GGA-PBE gives CdHg2Se6Zn3(010) [Cm] (12.7 Å film) an ionization potential of 5.6 eV.